Simulation summary

thermal ALD of NiAl on Al/Ni-terminated NiAl(110) from NiCl2, then Al(N(CH3)2)3, then H2, doses: 10 Pa for 2 s then 100 Pa for 10 s then 100 Pa for 10 s, with 5 s purges | a mean-field microkinetic model on RPBE//rev-vdW-DF2 (worse than guessing on published processes) (remark: this model missed its lab check; growth from the precursor alone may be false; self-limited growth, off the film's composition; the amount may depend on the film's assumed reach) | net areal density of Al atoms added per cycle at 400 °C: 1.3 atoms/nm² | net areal density of Ni atoms added per cycle at 400 °C: 2.7 atoms/nm²